Computed values

| Compound | Symmetry | Theory | Remark | Formation energy per atom [eV/atom] |
|---|---|---|---|---|
| LaIr4Ge6 | I-42m | r2SCAN | - | -0.53 |
| MnPt2Ni9 | P-3m1 | r2SCAN | doubtful: it includes the strain energy of another functional's geometry | -0.13 |
| ZrCoNiZn | F-43m | LDA | doubtful: it includes the strain energy of another functional's geometry | -0.33 |
| Mo2CoNiGe2 | Pmc2_1 | r2SCAN | - | -0.12 |
| TaSn3S8 | C2/m | HSE06+D3(BJ) | doubtful: it includes the strain energy of another functional's geometry | -0.72 |
| CaPtAl | P-62m | r2SCAN | - | -0.99 |
| Hf2Ta3VC6 | C2/m | r²SCAN+SOC | doubtful: it includes the strain energy of another functional's geometry | -0.83 |
| Y2Ge3 | Immm | r²SCAN+SOC | - | -0.82 |
| Sr6RhGa2 | P-62m | HSE06 | doubtful: it includes the strain energy of another functional's geometry | -0.25 |
| Ba2GeO2S2 | P2_1/m | r2SCAN | - | -2.22 |
| In5Bi | R32 | HSE06 | doubtful: it includes the strain energy of another functional's geometry | 0.03 |
| CdHg2Mg2S4Se | Imm2 | r²SCAN+D3(BJ) | doubtful: it includes the strain energy of another functional's geometry | -0.83 |